DFT results

Within r2SCAN meta-GGA, tantalum-doped R3m InGaZnO$_{4}$ with a dopant concentration of 3.1×10²¹ cm⁻³ (25% of the indium sites) (Ga and Zn ordered into separate layers, periodic impurities in the neutral charge state, lattice vectors from r2SCAN before doping, SOC off) (remark: not checked against measurements; its carriers are neither clearly free nor bound) is found to have a mean energy of the second-lowest majority-spin Ta d level in the conduction band (above the valence band edge) of 4.01 eV, a bottom of the second-lowest majority-spin Ta d level in the conduction band (above the valence band edge) of 3.65 eV, a top of the second-lowest majority-spin Ta d level in the conduction band (above the valence band edge) of 4.38 eV, a filling of the second-lowest majority-spin Ta d level in the conduction band of 0.0 % and a share on Ta of the second-lowest majority-spin Ta d level in the conduction band of 63 %.
Within r2SCAN meta-GGA, Ta-doped β-Ga$_{2}$O$_{3}$ (C2/m, 8.33% of Ga sites substituted, 3.2×10²¹ cm⁻³) (charge-neutral periodic doping, site bonded to 6 oxygen atoms, cell fixed to the undoped r2SCAN lattice, no spin-orbit interaction) (remark: not checked against measurements; dopant states pin the Fermi level, so the carrier count is an estimate) is found to have a mean energy of the second-lowest majority-spin Ta d level in the conduction band (above the valence band edge) of 4.86 eV, a bottom of the second-lowest majority-spin Ta d level in the conduction band (above the valence band edge) of 4.46 eV, a top of the second-lowest majority-spin Ta d level in the conduction band (above the valence band edge) of 5.14 eV, a filling of the second-lowest majority-spin Ta d level in the conduction band of 17 % and a share on Ta of the second-lowest majority-spin Ta d level in the conduction band of 70 %.